{"formula": "Mo(110) with adsorbed CO", "xc": "RPBE//rev-vdW-DF2", "remark": "the same calculation in rev-vdW-DF2 missed its lab check on binding energies", "adsorption Gibbs free energy ΔG_ads(T, p) at T = 200 °C and p = 10 Pa, harmonic approximation [eV]": -0.31, "adsorption Gibbs free energy ΔG_ads(T, p) at T = 300 °C and p = 10 Pa, harmonic approximation [eV]": -0.08, "adsorption Gibbs free energy ΔG_ads(T, p) at T = 400 °C and p = 10 Pa, harmonic approximation [eV]": 0.15}
{"formula": "amorphous In-Zn-O with In:Zn = 1:3", "case": "O atom (bonded to 1 In and 2 Zn; 2.68 Å from the defect) at an O vacancy holding two H (charge +2; as one H on metal and a hydroxyl; the missing O was bonded to 1 In and 3 Zn; nearest metals Zn at 1.9 Å, Zn at 1.9 Å, In at 2.4 Å, Zn at 2.5 Å and Zn at 3.0 Å)", "xc": "HSE06 on r2SCAN geometries", "remark": "such values missed their lab check; a learned potential made the glass", "¹⁷O C_Q [MHz]": 4.61}
{"formula": "WSi2", "sg": "I4/mmm", "case": "free-standing 0.68 nm thick (110) film, 3 atomic layers", "xc": "PBEsol on rescaled r2SCAN geometries", "Fermi-level DOS per atom [states/(eV atom)]": 0.879}
{"formula": "rutile O2Sn", "case": "interstitial Mn atom, at the global minimum of its migration energy profile", "xc": "HSE06", "remark": "not checked against measurements", "relaxation volume for q = +3, EF at the VBM [Å3]": 10.7, "defect relaxation volume in charge state +3 at EF = E_CBM [Å3]": 37.2}
{"formula": "alpha-cristobalite SiO2 (101) surface, single silanol coverage 4.9 /nm²", "case": "reaction Zn-O-H* + Hf(NMe2)4 → Zn-O-Hf(NMe2)3* + HNMe2 (next cycle's ligand exchange; following O-H* + ZnMe2 → O-ZnMe* + CH4 and then O-ZnMe* + H2O → O-Zn(OH)* + CH4; the grafted Zn is bonded to one O and one OH of the surface), surface cell area 1.63 nm²", "xc": "rev-vdW-DF2//r2SCAN+rVV10", "remark": "r2SCAN+rVV10 missed its lab check on barriers; a barrierless path may exist; a lower path may exist", "activation barrier from the adsorbed state [eV]": 0.41, "ETS − E(separated reactants) [eV]": -1.34, "barrier for the back reaction of the adsorbed products [eV]": 1.18, "overall activation energy, largest rise from any state to a later one, with desorption included [eV]": 1.16}
{"formula": "InP", "case": "N at the P position paired with a missing P atom, charge +3, Cs symmetry, local vibrational mode: the 2nd highest of 3", "xc": "RPBE at r2SCAN's lattice", "harmonic mode frequency ω (64-site supercell, Brillouin zone sampled at one point) [1/cm]": 432}
{"formula": "layered hexagonal (held flat) GaN", "case": "clamped to the wurtzite phase's (0001) plane at +1% biaxial strain", "xc": "r2SCAN", "remark": "not checked against measurements", "a lattice parameter [Å]": 3.216, "lattice constant c [Å]": 5.002}
{"formula": "gaseous InMe(OH)", "case": "name: hydroxo(methyl)indium", "xc": "ωB97M-V//ωB97X-D3(BJ)", "In 5s contribution to the orbital occupied by the extra electron at the optimized anion geometry [%]": 35, "In 5p contribution to the orbital occupied by the extra electron at the optimized anion geometry [%]": 27, "C 2p contribution to the orbital occupied by the extra electron at the optimized anion geometry [%]": 22, "fraction of the excess-electron orbital not spanned by the occupied free-atom shells at the anion equilibrium geometry [%]": 6, "rms radius of the added electron's orbital at the anion equilibrium geometry [Å]": 2.2}